DFT results

With r²SCAN, we obtain for triclinic NaPO3 (sodium metaphosphate) (#2) a total magnetic moment per atom of 0.00 Bohr magnetons per atom.
With HSEsol, we obtain for triclinic Ba4 O16 Os1 Sn11 (#1) (remark: the magnetic order is undecided) a total magnetic moment per atom of 0.06 Bohr magnetons per atom.
With r2SCAN+U+rVV10, we obtain for CrTi2O5 (P-1) a total magnetic moment per atom of 0.00 Bohr magnetons per atom.
With r²SCAN, we obtain for tetragonal Al4 Ca1 (#139) a total magnetic moment per atom of 0.00 Bohr magnetons per atom.
With r²SCAN, we obtain for yttrium scandium gallium garnet (YSGG) a total magnetic moment per atom of 0.00 Bohr magnetons per atom.
With HSE, we obtain for pyrochlore thulium stannate (remark: 4f moments left out) a total magnetic moment per atom of 0.00 Bohr magnetons per atom.
Calculations on CaSO4 (I41/amd) with r²SCAN yield a total magnetic moment per atom of 0.00 Bohr magnetons per atom.
Calculations on tetragonal Ni1 Sb2 U1 (#129) with r²SCAN yield a total magnetic moment per atom of 0.00 Bohr magnetons per atom.
With r²SCAN, we obtain for fcc neodymium (remark: 4f moments left out) a total magnetic moment per atom of 0.00 Bohr magnetons per atom.
With r²SCAN, we obtain for rhombohedral Li2MoO4 (dilithium molybdate) (#148) a total magnetic moment per atom of 0.00 Bohr magnetons per atom.
With r2SCANh, we obtain for trigonal Ga35 N36 Sc1 (#156) a total magnetic moment per atom of 0.00 Bohr magnetons per atom.
With r²SCAN, we obtain for trigonal La1 Mn1 O6 Sb1 (#149) a total magnetic moment per atom of 0.00 Bohr magnetons per atom.